Calculated properties

HSE06-D3//r2SCAN+rVV10 predicts that WF6 on the α-Al2O3(0001) facet, hydroxylated with 5.1 terminal and 5.1 bridging OH per nm² (coverage 0.73 per nm², reacted: WOF6 (with O from the surface, on Al)) (remark: not checked against measurements; other products may be lower) has a reactive adsorption energy relative to the gas-phase molecule (negative = exothermic) of -1.52 eV.
RPBE-D3//r2SCAN+rVV10 predicts that MgCp2 adsorbed on fluorinated rutile SnO2(110), with 4.7 terminal F and 4.7 bridging F per nm² (coverage 0.78 per nm², reacted: its Mg on 2 F and 1 O, rearranged, and in the adsorbate 6 Mg-C bonds opened and 1 C-C bond formed) (remark: not checked against measurements; electrons probably enter the slab's conduction band, so it's sensitive to the cell and method; depends on the slab's thickness; other products may be lower) has a reactive adsorption energy relative to the gas-phase molecule (negative = exothermic) of -3.42 eV.
ωB97M-V//r2SCAN+rVV10 predicts that CF2 adsorbed on bare anatase TiO2(001) (coverage 0.78 per nm², reacted: split into CF (on O and Ti) and F (on Ti), 1 C-F bond opened) (remark: not checked against measurements; the real surface's reconstruction is left out; the surface is metastable, as it has a lower form; other products may be lower) has a reactive adsorption energy relative to the gas-phase molecule (negative = exothermic) of -3.46 eV.
ωB97M-V//r2SCAN+rVV10 predicts that HCOOH adsorbed on bare wurtzite ZnO(10-10) (coverage 0.75 per nm², reacted: split into CHO2 (on Zn) and H (on O), 1 O-H bond opened) (remark: other products may be lower) has a reactive adsorption energy relative to the gas-phase molecule (negative = exothermic) of -2.42 eV.